Computed values

According to LAK ΔSCF on r²SCAN geometries, the O atom (of those within 4 Å) whose 1s level changes most at an O vacancy (charge +2) in amorphous gallium zinc oxide with an atomic Ga:Zn ratio of 5:1 (remark: not checked against measurements; a learned potential made the glass; without the cell's charged background, about 0.2 eV higher per unit of positive charge; some sites include a lasting rearrangement of the glass) has a core-level O 1s binding-energy shift (relative to its element's mean in the defect-free film, mean over 35 sites) of 0.51 eV, a core-level O 1s binding-energy shift (relative to its element's mean in the defect-free film, lowest of 35 sites) of -0.57 eV, a core-level O 1s binding-energy shift (relative to its element's mean in the defect-free film, highest of 35 sites) of 1.68 eV, a core-level O 1s binding-energy shift (relative to its element's mean in the defect-free film, mean over the 6 sites where it's bonded to 2 Ga and 1 Zn) of 0.07 eV, a core-level O 1s binding-energy shift (relative to its element's mean in the defect-free film, mean over the 20 sites where it's bonded to 3 Ga) of 0.75 eV and a core-level O 1s binding-energy shift (relative to its element's mean in the defect-free film, mean over the 5 sites where it's bonded to 3 Ga and 1 Zn) of 0.31 eV.

At the PBEsol ΔSCF on r²SCAN geometries level, Al-site Y complexed with an O self-interstitial in corundum (Al2O3) (charge 0, atom: O with 1 O at 1.43 Å and 3 Al at 1.85 to 1.97 Å, bonded to the defect's own O) (remark: such values missed their lab check) shows a core-level O 1s binding-energy shift (relative to the perfect crystal) of 2.17 eV.

At the HSE06 ΔSCF on r²SCAN geometries level, the O atom (of those within 4 Å) whose 1s level changes most at interstitial H (charge -1) in amorphous In-Ga oxide (In:Ga = 3:1) (remark: not checked against measurements; a learned potential made the glass; without the cell's charged background, about 0.2 eV higher per unit of positive charge; some sites may ionize in a larger cell; some sites aren't minima in HSE06; some sites include a lasting rearrangement of the glass; most sites probably have a lower form) shows a core-level O 1s binding-energy shift (relative to its element's mean in the defect-free film, mean over the 8 sites where it's bonded to 4 In) of -0.62 eV and a core-level O 1s binding-energy shift (relative to its element's mean in the defect-free film, mean over the 3 sites where it's bonded to 1 In and 2 Ga) of 0.20 eV.

At the r²SCAN ΔSCF level, a hydroxyl's O at interstitial H (charge +1) in amorphous indium zinc oxide with an atomic In:Zn ratio of 2:1 (remark: a learned potential made the glass; without the cell's charged background, about 0.2 eV higher per unit of positive charge; some sites aren't minima in HSE06; some sites include a lasting rearrangement of the glass) shows a core-level O 1s binding-energy shift (relative to its element's mean in the defect-free film, mean over 32 sites) of 1.52 eV, a core-level O 1s binding-energy shift (relative to its element's mean in the defect-free film, lowest of 32 sites) of 0.88 eV, a core-level O 1s binding-energy shift (relative to its element's mean in the defect-free film, highest of 32 sites) of 2.26 eV, a core-level O 1s binding-energy shift (relative to its element's mean in the defect-free film, mean over the 5 sites where it's bonded to 2 In) of 1.07 eV, a core-level O 1s binding-energy shift (relative to its element's mean in the defect-free film, mean over the 10 sites where it's bonded to 2 In and 1 Zn) of 1.65 eV and a core-level O 1s binding-energy shift (relative to its element's mean in the defect-free film, mean over the 10 sites where it's bonded to 3 In) of 1.58 eV.

At the HSE06 ΔSCF on r²SCAN geometries level, an O atom (neighbours Ga at 1.82 Å (which has 4 O), Ga at 1.89 Å (4 O), In at 2.08 Å (5 O); 3.35 Å from the defect) at an O vacancy holding one H (charge +1; as H on metal; the missing O was bonded to 1 In and 2 Ga; nearest metals Ga at 1.7 Å, Ga at 2.1 Å, In at 2.5 Å, Ga at 3.0 Å and Zn at 3.6 Å) in amorphous In-Ga-Zn oxide (In:Ga:Zn = 3:2:1) (remark: not checked against measurements; a learned potential made the glass; without the cell's charged background, about 0.2 eV higher per unit of positive charge) shows a core-level O 1s binding-energy shift (relative to its element's mean in the defect-free film) of 0.20 eV.

According to r²SCAN ΔSCF on HSE06 geometries, an added O atom (bonded to 1 H at 0.96 Å and 1 Si at 1.63 Å with an angle of 115°; 4.0 Å into the amorphous Si4O5N2 from the interface) at a Si dangling bond (backed by two N and one O) with added OH (charge 0; 4.2 Å into the amorphous Si4O5N2 from the interface) in a stack of Si4O5N2/Si(001) interface (remark: atoms' shifts narrowly missed their lab check; one small model of the interface) has a core-level O 1s binding-energy shift (relative to the mean line inside the amorphous Si4O5N2 without the defect) of -0.04 eV.

According to r²SCAN ΔSCF on HSE06 geometries, an O atom (bonded to 2 Si at 1.68 to 1.78 Å and 1 Hf at 2.50 Å; 1.8 Å from the defect's centre; 0.3 Å into the amorphous HfSiO4 from the interface) at a Si dangling bond (backed by two Si and one O) (charge -1; 0.3 Å into the Si from the interface) in a stack of HfSiO4 on Si(001) (remark: atoms' shifts narrowly missed their lab check; one small model of the interface) has a core-level O 1s binding-energy shift (relative to the same atom without the defect) of -0.60 eV.

According to r²SCAN ΔSCF, Sn-site Na complexed with Sn-site Y in α-SnO in P4/nmm (charge 0, atom: O with 2 Sn at 2.15 to 2.16 Å, 1 Y at 2.16 Å and 1 Na at 2.34 Å, 2.2 Å from the defect) (remark: such values missed their lab check) has a core-level O 1s binding-energy shift (relative to the perfect crystal) of -0.30 eV, an initial-state part of the O 1s shift (relative to the perfect crystal) of -0.62 eV and a final-state (screening) part of the O 1s shift (relative to the perfect crystal) of 0.32 eV.

At the LAK ΔSCF on r²SCAN geometries level, an O atom (of a hydroxyl; neighbours Zn at 2.01 Å (which has 5 O), In at 2.16 Å (6 O); H at 0.971 Å; 0.97 Å from the defect) at interstitial H (charge -1; as a hydroxyl; nearest metals Zn at 2.2 Å, In at 2.5 Å, Zn at 2.5 Å, Zn at 2.6 Å and Zn at 2.7 Å) in amorphous indium zinc oxide with an atomic In:Zn ratio of 1:2 (remark: a learned potential made the glass; it may ionize in a larger cell; metals trap two of the electrons, and in HSE06 such forms are almost never as stable as charge +1; includes a lasting rearrangement of the glass; without the cell's charged background, about 0.2 eV higher per unit of positive charge) shows a core-level O 1s binding-energy shift (relative to its element's mean in the defect-free film) of 0.92 eV.

According to r²SCAN ΔSCF on HSE06 geometries, an O atom (bonded to 1 Zn at 1.93 Å and 2 Hf at 2.02 to 2.15 Å; 3.5 Å from the defect's centre; 1.9 Å into the amorphous HfO2 from the interface) at an O vacancy (charge 0; 1.1 Å into the amorphous HfO2 from the interface) in a stack of amorphous HfO2 on amorphous InGa3Zn2O8 (remark: atoms' shifts narrowly missed their lab check; one small model of the interface) has a core-level O 1s binding-energy shift (relative to the mean line inside the amorphous HfO2 without the defect) of -0.14 eV.

At the PBEsol ΔSCF on HSE06 geometries level, an O atom (bonded to 1 H at 0.97 Å and 2 In at 2.10 to 2.15 Å; bonded to the added H; 1.1 Å into the amorphous In3GaZn2O8 from the interface) at an O vacancy with added 2 H (charge +4; 2.3 Å into the amorphous In3GaZn2O8 from the interface) in a stack of non-crystalline Al2O3 layer over a non-crystalline In3GaZn2O8 underlayer (remark: atoms' shifts narrowly missed their lab check; one small model of the interface; includes a wider rearrangement of the stack; an unsure alignment; the passivant doesn't stay bonded at the defect; the defect has rebonded away from its first site) shows a core-level O 1s binding-energy shift (relative to the mean line inside the amorphous In3GaZn2O8 without the defect) of 2.20 eV, an initial-state part of the O 1s shift (relative to the mean line inside the amorphous In3GaZn2O8 without the defect) of 1.48 eV and a final-state (screening) part of the O 1s shift (relative to the mean line inside the amorphous In3GaZn2O8 without the defect) of 0.72 eV.

At the PBEsol ΔSCF on r²SCAN geometries level, La-site Hf complexed with the O vacancy in hexagonal La2O3 (charge +1, on the O site with 6 La at 2.73 Å, atom: O with 1 Hf at 2.20 Å, 4 La at 2.67 to 2.79 Å and 2 O at 2.75 to 2.78 Å, 2.2 Å from the defect) (remark: such values missed their lab check) shows a core-level O 1s binding-energy shift (relative to the same site in the perfect crystal) of 0.26 eV and a core-level O 1s binding-energy shift (relative to the mean over O's sites in the perfect crystal) of 0.00 eV.

According to HSE06 ΔSCF on r²SCAN geometries, an O atom (neighbours Zn at 2.04 Å (which has 5 O), In at 2.07 Å (4 O), In at 2.12 Å (5 O), Zn at 2.14 Å (5 O); 2.73 Å from the defect) at an O vacancy (charge 0; the missing O was bonded to 2 In and 1 Zn; nearest metals In at 1.7 Å, In at 2.2 Å, Zn at 2.4 Å, In at 3.0 Å and In at 3.1 Å) in amorphous In-Ga-Zn oxide (In:Ga:Zn = 2:1:3) (remark: not checked against measurements; a learned potential made the glass) has a core-level O 1s binding-energy shift (relative to its element's mean in the defect-free film) of -0.15 eV.

According to r²SCAN ΔSCF, an O atom (of a hydroxyl; neighbours Ga at 1.92 Å (which has 4 O), Ga at 1.94 Å (5 O); H at 0.990 Å; 0.99 Å from the defect) at interstitial H (charge +1; as a hydroxyl; nearest metals Ga at 2.4 Å, Ga at 2.4 Å, Ga at 2.6 Å, Ga at 2.9 Å and Ga at 2.9 Å) in amorphous gallium zinc oxide with an atomic Ga:Zn ratio of 2:1 (remark: a learned potential made the glass; includes a lasting rearrangement of the glass; without the cell's charged background, about 0.2 eV higher per unit of positive charge) has a core-level O 1s binding-energy shift (relative to its element's mean in the defect-free film) of 1.43 eV.

At the PBEsol ΔSCF on HSE06 geometries level, an O atom (bonded to 1 Si at 1.67 Å and 2 Hf at 2.12 to 2.31 Å; 5.3 Å from the defect's centre; 0.5 Å into the monoclinic HfO2 from the interface) at an O vacancy (charge 0; 1.9 Å into the amorphous SiO2 from the interface) in a stack of m-HfO2(001)/a-SiO2 heterostructure (remark: atoms' shifts narrowly missed their lab check; one small model of the interface) shows a core-level O 1s binding-energy shift (relative to the mean line inside the monoclinic HfO2 without the defect) of 0.89 eV, an initial-state part of the O 1s shift (relative to the mean line inside the monoclinic HfO2 without the defect) of 0.32 eV and a final-state (screening) part of the O 1s shift (relative to the mean line inside the monoclinic HfO2 without the defect) of 0.57 eV.

According to HSE06 ΔSCF on r²SCAN geometries, Br on O's site in β-Ga2O3 in C2/m (charge +1, on the O site with 3 Ga at 1.84 to 1.94 Å, atom: O with 4 Ga at 1.89 to 2.08 Å, 3.0 Å from the defect) (remark: such values missed their lab check) has a core-level O 1s binding-energy shift (relative to the same site in the perfect crystal) of 0.51 eV and a core-level O 1s binding-energy shift (relative to the mean over O's sites in the perfect crystal) of 0.61 eV.

According to PBEsol ΔSCF on r²SCAN geometries, Zr-site Ge complexed with Zr-site Y in monoclinic ZrO2 in P2_1/c (charge -1, atom: O with 1 Ge at 1.85 Å, 1 Zr at 2.15 Å and 1 Y at 2.29 Å, 1.8 Å from the defect) (remark: such values missed their lab check) has a core-level O 1s binding-energy shift (relative to the same site in the perfect crystal) of -0.17 eV and a core-level O 1s binding-energy shift (relative to the mean over O's sites in the perfect crystal) of -0.39 eV.

According to HSE06 ΔSCF on r²SCAN geometries, an O atom (of a hydroxyl; neighbours In at 2.15 Å (which has 6 O), In at 2.16 Å (6 O); H at 0.969 Å; 0.97 Å from the defect) at interstitial H (charge +1; as a hydroxyl; nearest metals In at 2.5 Å, In at 2.6 Å, In at 2.8 Å, Ga at 2.9 Å and In at 3.0 Å) in amorphous indium gallium oxide with an atomic In:Ga ratio of 2:1 (remark: a learned potential made the glass; includes a lasting rearrangement of the glass; without the cell's charged background, about 0.2 eV higher per unit of positive charge) has a core-level O 1s binding-energy shift (relative to its element's mean in the defect-free film) of 1.54 eV.

At the r²SCAN ΔSCF level, an O atom (of a hydroxyl; neighbours Zn at 2.05 Å (which has 5 O), In at 2.26 Å (6 O), In at 2.27 Å (6 O); H at 0.968 Å; 0.97 Å from the defect) at interstitial H (charge +1; as a hydroxyl; nearest metals Zn at 2.5 Å, In at 2.7 Å, In at 2.8 Å, In at 2.8 Å and In at 3.4 Å) in non-crystalline In–Ga–Zn oxide with [In]:[Ga]:[Zn] = 10:1:1 (remark: a learned potential made the glass; without the cell's charged background, about 0.2 eV higher per unit of positive charge) shows a core-level O 1s binding-energy shift (relative to its element's mean in the defect-free film) of 1.81 eV.

At the PBEsol ΔSCF on HSE06 geometries level, an O atom (bonded to 1 S at 1.67 Å and 2 Al at 1.93 to 1.99 Å; bonded to the added S; 0.1 Å into the amorphous InGa3Zn2O8 from the interface) at an O vacancy with added S (charge +2; 1.4 Å into the amorphous InGa3Zn2O8 from the interface) in a stack of amorphous Al2O3 on amorphous InGa3Zn2O8 (remark: atoms' shifts narrowly missed their lab check; one small model of the interface; includes a wider rearrangement of the stack; an unsure alignment; atoms move off their sites) shows a core-level O 1s binding-energy shift (relative to the mean line inside the amorphous InGa3Zn2O8 without the defect) of 1.87 eV, an initial-state part of the O 1s shift (relative to the mean line inside the amorphous InGa3Zn2O8 without the defect) of 1.43 eV and a final-state (screening) part of the O 1s shift (relative to the mean line inside the amorphous InGa3Zn2O8 without the defect) of 0.44 eV.

According to r²SCAN ΔSCF on HSE06 geometries, an O atom (bonded to 1 Si at 1.62 Å and 1 Ga at 1.82 Å with an angle of 125°; 2.7 Å from the defect's centre; 1.0 Å into the amorphous SiO2 from the interface at the Ga face (0001) of GaN) at an O vacancy (charge 0; 0.7 Å into the amorphous SiO2 from the interface at the Ga face (0001) of GaN) in a stack of SiO2/GaN structure with polar interfaces (remark: atoms' shifts narrowly missed their lab check; one small model of the interface) has a core-level O 1s binding-energy shift (relative to the mean line inside the amorphous SiO2 without the defect) of -1.73 eV.

According to r²SCAN ΔSCF, the O atom (of those within 4 Å) whose 1s level changes most at an O vacancy holding two H (charge 0) in amorphous In-Ga-Zn oxide (In:Ga:Zn = 1:1:4) (remark: not checked against measurements; a learned potential made the glass; some sites include a lasting rearrangement of the glass) has a core-level O 1s binding-energy shift (relative to its element's mean in the defect-free film, mean over 6 sites) of 0.08 eV, a core-level O 1s binding-energy shift (relative to its element's mean in the defect-free film, lowest of 6 sites) of -0.41 eV, a core-level O 1s binding-energy shift (relative to its element's mean in the defect-free film, highest of 6 sites) of 0.60 eV and a scatter (1σ) of the core-level O 1s binding-energy shift (over 6 sites) of 0.38 eV.

At the r²SCAN ΔSCF level, an O atom (of a hydroxyl; neighbours Ga at 2.16 Å (which has 5 O), In at 2.20 Å (6 O), In at 2.20 Å (6 O); H at 0.969 Å; 0.97 Å from the defect) at an O vacancy holding two H (charge +2; as one H on metal and a hydroxyl; the missing O was bonded to 4 In; nearest metals In at 2.1 Å, In at 2.5 Å, In at 2.6 Å, In at 3.1 Å and In at 3.7 Å) in amorphous In-Ga-Zn oxide (In:Ga:Zn = 3:1:1) (remark: a learned potential made the glass; without the cell's charged background, about 0.2 eV higher per unit of positive charge) shows a core-level O 1s binding-energy shift (relative to its element's mean in the defect-free film) of 1.80 eV.

According to r²SCAN ΔSCF on HSE06 geometries, an O atom (bonded to 3 Hf at 1.95 to 2.23 Å; 0.1 Å into the amorphous SiO2 from the SiO2/HfO2 interface nearest the channel's lower face) in a stack of HfO2/SiO2 on Si0.5Ge0.5(001) strained to Si (remark: atoms' shifts narrowly missed their lab check; one small model of the interface; the alloy is an ordered stand-in; a final state kept from drawing electrons into an empty level) has a core-level O 1s binding-energy shift (relative to the mean line inside the amorphous SiO2 on the channel's upper face) of -1.17 eV.